Computed values

[r²SCAN] trigonal Co3NiAg4Cu8 (P3m1, trigonal): ρ = 9.401 g/cm³, mean distance to the closest neighbouring atom = 2.541 Å, lattice parameter a = 5.271 Å, lattice parameter c = 8.626 Å, average distance between Co and its 12 nearest neighbours = 2.643 Å, average distance between Ni and its 12 nearest neighbours = 2.638 Å
[GGA-PBE] body-centered tetragonal In: ρ = 6.950 g/cm³, mean distance to the closest neighbouring atom = 3.330 Å, average distance between In and its 12 nearest neighbours = 3.395 Å [experiment: density = 7.36 g/cm³ (273 K)]
[r²SCAN] cubic Bi3GaBr3 (Pm-3m, cubic): ρ = 6.851 g/cm³, mean distance to the closest neighbouring atom = 3.050 Å, lattice parameter a = 6.100 Å, average distance between Bi and its 6 nearest neighbours = 3.050 Å
[DFT-LDA] orthorhombic InAg2Sb (Pmm2, orthorhombic): ρ = 9.189 g/cm³, mean distance to the closest neighbouring atom = 2.861 Å, lattice parameter a = 3.374 Å, lattice parameter b = 5.068 Å, lattice parameter c = 4.780 Å, average distance between Ag and its 12 nearest neighbours = 3.082 Å
[r²SCAN] orthorhombic CsRbAl2As2O7 (Imm2, orthorhombic): ρ = 3.726 g/cm³, mean distance to the closest neighbouring atom = 1.959 Å, lattice parameter a = 5.504 Å, lattice parameter b = 9.800 Å, lattice parameter c = 8.826 Å, average distance between Cs and its 5 nearest neighbours = 3.195 Å
[PBE+D3(BJ)] orthorhombic GeS2 (Ibam, orthorhombic): ρ = 2.998 g/cm³, mean distance to the closest neighbouring atom = 2.242 Å, lattice parameter a = 5.745 Å, lattice parameter b = 8.985 Å, lattice parameter c = 5.870 Å, average distance between S and its 2 nearest neighbours = 2.242 Å [experiment: GeS2 (orthorhombic, Fdd2): density = 2.94 g/cm³ (287 K)]
[GGA-PBEsol] monoclinic Cd4SeSTe2 (Pm, monoclinic): ρ = 5.603 g/cm³, mean distance to the closest neighbouring atom = 2.628 Å, average distance between Se and its 4 nearest neighbours = 2.675 Å, average distance between S and its 4 nearest neighbours = 2.579 Å
[GGA-PBE] monoclinic In5GaN6 (Cm, monoclinic): ρ = 6.576 g/cm³, mean distance to the closest neighbouring atom = 2.093 Å, lattice parameter a = 6.080 Å, lattice parameter b = 10.54 Å, lattice parameter c = 6.078 Å, β angle of the conventional unit cell = 109.4 deg
[GGA-PBEsol] monoclinic Mn2Fe3Pt3Ni4 (Pm, monoclinic): ρ = 12.44 g/cm³, mean distance to the closest neighbouring atom = 2.530 Å, lattice parameter a = 5.174 Å, lattice parameter b = 3.638 Å, lattice parameter c = 8.203 Å, β angle of the conventional unit cell = 108.4 deg
[GGA-PBE] alpha-Ti: ρ = 4.596 g/cm³, mean distance to the closest neighbouring atom = 2.873 Å, average distance between Ti and its 12 nearest neighbours = 2.903 Å [experiment: density = 4.5 g/cm³ (298 K)]
[r²SCAN] monoclinic Ag2Mg4Ga2Se7S (Pm, monoclinic): ρ = 4.282 g/cm³, mean distance to the closest neighbouring atom = 2.443 Å, lattice parameter a = 6.759 Å, lattice parameter b = 8.401 Å, lattice parameter c = 7.083 Å, β angle of the conventional unit cell = 90.26 deg
[r²SCAN] spinel Hf3N4: ρ = 10.72 g/cm³, mean distance to the closest neighbouring atom = 2.106 Å, lattice parameter a = 9.016 Å, average distance between Hf and its 4 nearest neighbours = 2.149 Å [experiment: Hf3N4 (cubic (c-Hf3N4), I-43d): density = 13.06 g/cm³]
[r²SCAN] monoclinic TiTa2Al9 (C2/m, monoclinic): ρ = 5.780 g/cm³, mean distance to the closest neighbouring atom = 2.698 Å, lattice parameter a = 13.79 Å, lattice parameter b = 5.413 Å, lattice parameter c = 5.052 Å, β angle of the conventional unit cell = 95.87 deg
[GGA-PBEsol] monoclinic In3GaAl4 (Pm, monoclinic): ρ = 5.383 g/cm³, mean distance to the closest neighbouring atom = 2.858 Å, lattice parameter a = 5.222 Å, lattice parameter b = 3.055 Å, lattice parameter c = 10.33 Å, β angle of the conventional unit cell = 102.3 deg
[GGA-PBE] tetragonal Ag2AlGaTe4 (I-4, tetragonal): ρ = 5.416 g/cm³, mean distance to the closest neighbouring atom = 2.700 Å, lattice parameter a = 6.409 Å, lattice parameter c = 12.29 Å, average distance between Al and its 4 nearest neighbours = 2.660 Å, average distance between Ga and its 4 nearest neighbours = 2.680 Å
[GGA-PBEsol] monoclinic Ba4Cl5F3 (Pm, monoclinic): ρ = 4.390 g/cm³, mean distance to the closest neighbouring atom = 2.788 Å, lattice parameter a = 7.413 Å, lattice parameter b = 4.494 Å, lattice parameter c = 8.981 Å, β angle of the conventional unit cell = 97.82 deg